Computed values

[r²SCAN] Co2IrSc4 (space group R-3m), neutral Ir_Sc (11-fold site), calculated in a cell of 28 atoms: average outward movement of the atoms coordinating the defect site = -0.110 Å, largest displacement of a host atom = 0.185 Å
[r²SCAN] InPdSr (space group P-6m2), neutral V_Sr, calculated in a cell of 36 atoms: average outward movement of the atoms coordinating the defect site = -0.411 Å, largest displacement of a host atom = 0.768 Å
[r²SCAN] NaYO2 (space group C2/c), neutral Y vacancy (site 1 of 2), 32-atom cell: average outward movement of the atoms coordinating the defect site = 0.219 Å, largest displacement of a host atom = 0.281 Å
[r²SCAN] In8P5Sb3 (space group Cm), neutral In vacancy (site 2 of 8), 32-atom cell: average outward movement of the atoms coordinating the defect site = -0.378 Å, largest displacement of a host atom = 0.503 Å
[r²SCAN] Ge6Lu4Ru7 (space group Im-3m), neutral V_Lu, calculated in a cell of 34 atoms: average outward movement of the atoms coordinating the defect site = -0.120 Å, largest displacement of a host atom = 0.161 Å
[r²SCAN] Ag6NbS8Ta (space group P-4m2), neutral V_S (next to 3 Ag and 1 Nb), calculated in a cell of 32 atoms: average outward movement of the atoms coordinating the defect site = -0.557 Å, largest displacement of a host atom = 0.836 Å
[r²SCAN] Pb4SeSnTe4 (space group I4mm), neutral V_Te (site 1 of 4), calculated in a cell of 30 atoms: average outward movement of the atoms coordinating the defect site = -0.082 Å, largest displacement of a host atom = 0.159 Å
[r²SCAN] HfZn8Zr3 (space group P3m1), neutral V_Zn (site 1 of 4), calculated in a cell of 36 atoms: average outward movement of the atoms coordinating the defect site = -0.042 Å, largest displacement of a host atom = 0.069 Å
[r²SCAN] Al2InPSb2 (space group P3m1), neutral V_P, calculated in a cell of 54 atoms: average outward movement of the atoms coordinating the defect site = -0.494 Å, largest displacement of a host atom = 2.502 Å
[r²SCAN] Al6As5Ga2Sb3 (space group Cm), neutral V_Ga (next to 2 As and 2 Sb), calculated in a cell of 32 atoms: average outward movement of the atoms coordinating the defect site = -0.191 Å, largest displacement of a host atom = 0.338 Å
[r²SCAN] CsLiMnTe2 (space group I-4m2), neutral Mn vacancy, 45-atom cell (remark: not the ground state): average outward movement of the atoms coordinating the defect site = 0.171 Å, largest displacement of a host atom = 0.177 Å
[GGA-PBEsol] Ge7S2Se2Te3 (space group Cm), neutral Ge_Te (site 2 of 3), calculated in a cell of 56 atoms: average outward movement of the atoms coordinating the defect site = -0.247 Å, largest displacement of a host atom = 0.326 Å
[r²SCAN] Pd5SnY (space group P4/mmm), neutral Y_Sn, calculated in a cell of 28 atoms: average outward movement of the atoms coordinating the defect site = 0.071 Å, largest displacement of a host atom = 0.075 Å
[r²SCAN] B3Ca4LiN6 (space group Im-3m), neutral V_B, calculated in a cell of 28 atoms: average outward movement of the atoms coordinating the defect site = -0.627 Å, largest displacement of a host atom = 0.627 Å
[r²SCAN] Sr2Au4ZnSi3 (space group P-4m2), neutral Si-on-Au antisite (site 1 of 3), 30-atom cell: average outward movement of the atoms coordinating the defect site = -0.046 Å, largest displacement of a host atom = 0.053 Å
[r²SCAN] Ir4Mg8Sr (space group I4/mmm), neutral Mg_Ir, calculated in a cell of 52 atoms: average outward movement of the atoms coordinating the defect site = 0.088 Å, largest displacement of a host atom = 0.167 Å
[HSE] Cd7Se8Zn (space group Cm), neutral V_Se (site 2 of 8), calculated in a cell of 32 atoms: average outward movement of the atoms coordinating the defect site = -0.241 Å, largest displacement of a host atom = 0.770 Å
[r²SCAN] Ba2CdSb2 (space group Ibam), neutral V_Cd, calculated in a cell of 30 atoms: average outward movement of the atoms coordinating the defect site = 0.124 Å, largest displacement of a host atom = 0.312 Å
[r²SCAN] O3SrTc (space group Imma), neutral V_Sr, calculated in a cell of 30 atoms: average outward movement of the atoms coordinating the defect site = 0.035 Å, largest displacement of a host atom = 0.158 Å
[r²SCAN] Ga8P3As5 (space group R3m), neutral As vacancy (site 3 of 5), 48-atom cell: average outward movement of the atoms coordinating the defect site = -0.275 Å, largest displacement of a host atom = 0.639 Å
[r²SCAN] CoPdZn6 (space group P4/mmm), neutral V_Co, calculated in a cell of 32 atoms: average outward movement of the atoms coordinating the defect site = 0.023 Å, largest displacement of a host atom = 0.103 Å
[r²SCAN] Hf5N6Ti (space group P-6m2), neutral Ti_Hf (site 1 of 3), calculated in a cell of 48 atoms: average outward movement of the atoms coordinating the defect site = -0.025 Å, largest displacement of a host atom = 0.025 Å
[r²SCAN] Mg2Y3Au3Zn (space group Cm), neutral Y-on-Mg antisite, 27-atom cell: average outward movement of the atoms coordinating the defect site = 0.073 Å, largest displacement of a host atom = 0.144 Å
[r²SCAN] Ta2MoAlN2 (space group P21/m), neutral N vacancy (next to 1 Mo and 5 Ta), 24-atom cell: average outward movement of the atoms coordinating the defect site = -0.041 Å, largest displacement of a host atom = 0.127 Å